DFT results

Formula & Space group & System & Theory & Result \\
\hline
Cr3In & Pm-3n & - & LAK & DOS within ~0.2 eV of EF 0.912 states/eV per atom \\
ZnAg2Hf2F14 & C2/m, No. 12 & - & HSE & cell volume per atom 14.4 Å³ per atom \\
Pb2Si3O8 & C2/m & - & MACE-MPA-0 (machine-learned potential) & ΔEf -2.34 eV atom⁻¹ \\
Al2Mg3P4 & C2/c, No. 15 & at 1.5 GPa & HSE & maximum first-shell Al–neighbour separation r_max 2.387 Å; dilatation ΔV/V -2.853 % \\
Cr2Mn3Al & P4/mmm & -0.75% biaxial strain in the (100) plane & GGA-PBEsol & DOS within ~0.2 eV of EF 0.693 states/eV per atom; strain energy 2.024 meV per atom; mean in-plane normal stress in the tension-positive convention -3.775 GPa \\
NiPd2CoSi4 & Pm, No. 6 & (001)-plane biaxial strain: -3% & GGA-PBEsol & cell volume per atom 12.6 Å³ per atom \\
PtMo2W & Amm2, No. 38 & - & GGA-PBEsol & cell volume per atom 15.2 Å³ per atom \\
AlIn3P3As & P3m1, No. 156 & - & r2SCAN+D4 & cell volume per atom 24.7 Å³ per atom \\
Mo3WS2Se6 & P-6m2, No. 187 & - & r2SCAN+D3(BJ) & lattice constant a 3.267 Å; unit-cell edge length c 25.69 Å; calculated density 7.059 g/cm^3; average nearest-neighbor distance ⟨dNN⟩ 2.487 Å \\
Pt7Pb & Fm-3m & on the lattice of Pt7Ge & GGA-PBEsol & polycrystalline Poisson's ratio ν (Hill average) 0.398; longitudinal wave velocity of the polycrystalline aggregate 4.381 km s⁻¹; polycrystalline transverse sound velocity 1.803 km s⁻¹; θD from elastic constants 246.1 K \\
Zr4ZnC2Bi & P-6m2, No. 187 & (10-10)-plane biaxial strain: +2% & r²SCAN & cell volume per atom 18.4 Å³ per atom \\
SnGa5Ba5 & P-6m2, No. 187 & - & PET-OMAD-S (machine-learned potential) & cell volume per atom 29.9 Å³ per atom \\
Mo3NbTa2 & R-3m, No. 166 & lattice fixed to that of Hf2NbMo3 & r2SCAN+rVV10 & DOS within ~0.2 eV of EF 0.635 states/eV per atom \\
Cd6BeTe7 & R3, No. 146 & lattice fixed to that of BeHg6Te7 & r2SCAN-L & calculated smallest valence-to-conduction band gap at the same k-point 1.214 eV \\
MgCd5ZnTe7 & R3m & +2% uniaxial strain along [11-20] & r²SCAN & conduction-band effective mass 0.11 m0 \\
Ta2ZrC3 & I4/mmm, No. 139 & +2.4% axial strain in the [100] direction & LDA & DOS within ~0.2 eV of EF 0.311 states/eV per atom \\